Calculated properties

monoclinic Al2GaYN4 (No. 12) by DFT (r2SCAN) -> computed direct gap Eg,dir 2.443 eV
rhombohedral KRbCl2 (No. 166), (11-20) facet, 9.0 Å thick layer by PBE0@PBE -> computed direct gap Eg,dir 6.346 eV